{"compound": "cobalt disilicide", "space_group": "Fm-3m", "system": "In interstitial", "method": "PBEsol", "remark": "not checked against measurements; may not be converged with the cell's size", "formation energy relative to the most stable In site in the extreme Co-rich limit, where a native defect has zero formation energy [eV]": 2.78, "formation energy relative to the most stable In site in the extreme Si-rich limit, where a native defect has zero formation energy [eV]": 2.35, "ΔEf relative to the most stable In site (midpoint chemical potentials) [eV]": 2.57}